Simulation summary

With DFT (r2SCAN), we obtain for the (331) surface of PdAu7 (Fm-3m) a surface formation energy of 1.13 J m⁻².
With DFT (r2SCAN), we obtain for the (130) surface of RuBe4 (Cmcm) a surface formation energy of 2.25 J m⁻².
With r²SCAN+rVV10, we obtain for the (321) CsAu3Te3 surface (Pm-3n) a surface formation energy of 0.33 J m⁻².
With r²SCAN+rVV10, we obtain for the (110) Na4UO5 surface (I4/m) a surface formation energy of 0.59 J m⁻².